LDA on rescaled PBEsol geometries predicts that the open ledge with line direction [11-2] on the (111)-oriented surface of Ni (nickel) (Fm-3m, no. 225) (1 ML high, unreconstructed) (remark: not checked against measurements; fitted to a few narrow terraces) has a step interaction parameter A (E_int/L = A/w² for step length L and terrace width w) of 161 meV Å. RPBE on rescaled PBEsol geometries predicts that the [001]-oriented step edge on the (110) face of Ir (iridium) (Fm-3m, no. 225) (1 ML high, unreconstructed) (remark: not checked against measurements; not converged with the slab's thickness or the k-mesh; not resolved from the numerical error) has a step interaction parameter A (E_int/L = A/w² for step length L and terrace width w) of 364 meV Å. PBEsol predicts that the [1-11]-oriented step edge on the (110) face of RuAl (ruthenium monoaluminide) (Pm-3m, no. 221) (1 ML high, unreconstructed) (remark: not checked against measurements; not resolved from the numerical error) has a step interaction parameter A (E_int/L = A/w² for step length L and terrace width w) of -45 meV Å.